DFT results

We ran hybrid DFT (HSE06) on an O vacancy near the interface of SiO2 on Ge(001) (2.8 Å into the amorphous SiO2 from interface 2, at a site bonded to 2 Si) (remark: one site in one model; shallow levels aren't counted) and found that its thermodynamically stable charge state across the entire band gap of Ge is 0.00 e.